The (311) surface of gamma′-Ni3Al (4.2-Å-thick slab) was studied in r2SCAN (remark: doubtful: it includes the strain energy of another functional's geometry), where its surface energy equals 2.57 J/m². Within PBEsol, the (110) surface of Hf5Mn4Ru (space group P4/mmm) (4.4 Å film) is found to have a work function of 4.03 eV. Within r2SCAN, NiGaAlO4 (space group Imma) (remark: not the ground state) is found to have a lattice constant a of 5.696 Å, a lattice constant b of 5.791 Å and a lattice constant c of 8.173 Å. Within r2SCAN, rhodium-site palladium (next to 12 Rh) in YRh7 (space group Fm-3m) (1-in-28 replacement) is found to have a density of states within about 0.4 eV of the Fermi level of 0.997 states/eV per atom.